Cs₂HfF₆ (cesium hexafluorohafnate) in P-3m1, No. 164, valence-band holes / r2SCAN with spin–orbit coupling (remark: The holes are so heavy that they may hop rather than move in bands, which the calculation assumes) / Seebeck coefficient at 900 K (doping 1e+18 per cm³): 952 μV/K / Seebeck coefficient at 900 K (doping 1e+19 per cm³): 754 μV/K / Seebeck coefficient at 900 K (doping 1e+20 per cm³): 555 μV/K / Seebeck coefficient at 900 K (doping 1e+21 per cm³): 357 μV/K
I2 O7 Ti1 in Cmc2₁, No. 36, evaluated at temperature T = 300 K / r2SCAN+rVV10 / lattice thermal conductivity within one 100 nm grain (a): 1.9 W/(m K) / lattice thermal conductivity within one 100 nm grain (b): 2.8 W/(m K) / lattice thermal conductivity within one 100 nm grain (c): 2.9 W/(m K)
Al1 Cu2 Ga1 O4 in P-3m1, No. 164 / DFT-r2SCAN / electron Frohlich coupling: 0.815 / electron polaron binding: 64 meV / electron polaron mass: 0.67 m_e / hole Frohlich coupling: 2.64 / mean longitudinal polar phonon: 78 meV
IrS₂ (iridium disulfide) in Pnma, No. 62, evaluated at temperature T = 600 K / DFT-r2SCAN / median free path (heat carriers): 49 nm / median speed (heat carriers): 2.7 km/s / median lifetime (heat carriers): 17 ps
Ag1 O6 W1 Zn2 in P1, No. 1 / DFT-r2SCAN / mean phonon frequency (Ag): 146 cm-1 / mean phonon frequency (Zn): 174 cm-1 / mean phonon frequency (W): 180 cm-1 / mean phonon frequency (O): 440 cm-1
Br4 I2 Pd1 Rb2 in I4/mmm, No. 139, valence-band holes / r2SCAN with spin–orbit coupling (remark: The undoped crystal's own electrons and holes change the coefficient by 10 μV/K or more up to 10¹⁸ per cm³ at 300 K, up to 10¹⁹ at 600 K and up to 10²⁰ at 900 K, and the second set's often at heavier doping and lower temperature too. Those values, of which some even have their sign reversed, hang on the gap, and on giving electrons and holes the same relaxation time. r2SCAN usually makes a gap too narrow. HSE06 gives these bands a gap of 0.85 eV) / Seebeck coefficient at 900 K (doping 1e+18 per cm³): -244 μV/K / Seebeck coefficient at 900 K (doping 1e+19 per cm³): -213 μV/K / Seebeck coefficient at 900 K (doping 1e+20 per cm³): 163 μV/K / Seebeck coefficient at 900 K (doping 1e+21 per cm³): 136 μV/K
H1 I1 Te1 Th1 in R3m, No. 160, evaluated at temperature T = 600 K / r2SCAN+rVV10 / median free path (heat carriers): 31 nm / median speed (heat carriers): 2.0 km/s / median lifetime (heat carriers): 13 ps
M-erbium tantalate / DFT-r2SCAN / hole Frohlich coupling: 4.02 / hole polaron binding: 291 meV / mean longitudinal polar phonon: 68 meV
Bi2 O6 Sn1 Zn1 in P2₁/c, No. 14 / DFT-r2SCAN / isochoric specific heat at 298 K: 0.300 J/(g K)
SrLaMgNbO6 in I-4 / DFT-r2SCAN / formation energy: -3.3 eV/atom
Bi1 Ca3 P1 in Pnma, No. 62, evaluated at temperature T = 300 K / r2SCAN+rVV10 / frequency below which heat is carried (50%): 107 cm-1 / frequency below which heat is carried (90%): 238 cm-1
Hg7 Rb2 in P-3m1, No. 164 / PBEsol with spin–orbit coupling / phonon-limited resistivity at 300 K: 52 μΩ cm
Nb₂O₃ (niobium(III) oxide) in C2/c, No. 15 / HSE06 with spin–orbit coupling / undoped carriers of each sign (300 K): 7.7e+20 per cm³ / undoped carriers of each sign (600 K): 8.3e+20 per cm³ / undoped carriers of each sign (900 K): 9.4e+20 per cm³
CaAu2SiTe4 in I222 / r2SCAN and r2SCAN+rVV10 / electronic permittivity: 8.70 / refractive index: 2.95 / birefringence: 0.570 / reflectance below the gap: 0.244 / electronic polarisability: 42.1 Å³ per formula unit / highest polar longitudinal frequency: 357 cm-1
P6 Si2 Sr5 in Pbam, No. 55, evaluated at temperature T = 300 K / r2SCAN+rVV10 / median free path (heat carriers): 23 nm / median speed (heat carriers): 2.5 km/s / median lifetime (heat carriers): 9.3 ps
tetragonal platinum(II) sulfide, Pt 4f7/2 core-level photoemission / DFT-HSE06 / binding energy from the valence band top: 70.33 eV